Calculated properties

Calculations on Pm-3m LaZn(111) on P63/mmc MoTe2(0001) with r2SCAN+rVV10 (remark: this method failed a lab check: work of separation) yield a work of separation of 0.964 J/m². With r2SCAN+rVV10, we obtain for cubic LaPt2 (100) deposited on cubic CsF (100) a shortest distance across of 2.28 Å. With r2SCAN+rVV10, we obtain for rhombohedral RbSmO2 (0001) deposited on TiO2 (100) (P42/mnm), lattice match 2 a work of separation of 0.470 J/m², a shortest distance across of 2.96 Å and an interface dipole of -3.77 eV. Calculations on orthorhombic Cu2SnTe3 (010)/cubic Cu3VS4 (110) with r2SCAN+rVV10 with HSE06 band edges (remark: this method failed a lab check: a barrier's change between two metals on one substrate) yield an electron barrier of 1.17 eV and a hole barrier of 0.827 eV. With r2SCAN+rVV10 with HSE06 band edges, we obtain for hexagonal BN (0001)/cubic MgS (100) a valence offset (film less substrate) of -0.793 eV and a conduction offset (film less substrate) of 0.890 eV. With DFT (r2SCAN), we obtain for ZrO2 covered by BaTa (remark: a learned potential made the glass) a work function of the parted electrode of 2.41 eV and a unrelaxed work of separation of 2.75 J/m². Calculations on monoclinic InTaO4 (010)/HfO2 (010) (Pbca) with r2SCAN+rVV10 with HSE06 band edges yield a valence offset (film less substrate) of -0.276 eV and a conduction offset (film less substrate) of -0.926 eV. With r2SCAN+rVV10, we obtain for orthorhombic ZrSi2 (010) deposited on cubic TiN (100), lattice match 2 a work of separation of 2.05 J/m², a shortest distance across of 1.91 Å and a contact potential of 0.630 eV. With r2SCAN+rVV10, we obtain for cubic NbFeSb (110) deposited on cubic HfO2 (110), lattice match 2 a work of separation of 1.93 J/m², a shortest distance across of 1.90 Å and an interface dipole of 1.25 eV. Calculations on P6/mmm YSi2(10-11) on I41/a AgTcO4(001) with r2SCAN+rVV10 yield a shortest distance across of 1.65 Å and an interface dipole of -1.51 eV. Calculations on cubic GeTe (111) deposited on rhombohedral YOF (0001) with r2SCAN+rVV10 yield a work of separation of 0.223 J/m², a shortest distance across of 2.55 Å and an interface dipole of 0.153 eV. Calculations on cubic ZrN (100)/cubic NaF (100) with r2SCAN+rVV10 with HSE06 band edges (remark: this method failed a lab check: a barrier's change between two metals on one substrate) yield an electron barrier of 0.543 eV and a hole barrier of 8.29 eV. With r2SCAN+rVV10, we obtain for cubic SrTiO3 (100) deposited on tetragonal Cu2HgSiTe4 (001) a work of separation of 0.658 J/m², a shortest distance across of 1.92 Å and an interface dipole of -2.06 eV. Calculations on cubic ZnSe (110) deposited on tetragonal CuAlSe2 (110) with r2SCAN+rVV10 yield a work of separation of 1.12 J/m², a shortest distance across of 2.37 Å and an interface dipole of -0.308 eV. Calculations on Fm-3m Pd(111) on C2/c PrNbO4(010) with r2SCAN+rVV10 with HSE06 band edges (remark: this method failed a lab check: a barrier's change between two metals on one substrate; 4f levels left out) yield an electron barrier of 1.59 eV and a hole barrier of 3.65 eV. Calculations on monoclinic Cu2SiS3 (010)/rhombohedral GeSb2Te4 (0001) with r2SCAN+rVV10 with HSE06 band edges yield a valence offset (film less substrate) of -0.761 eV and a conduction offset (film less substrate) of 1.52 eV.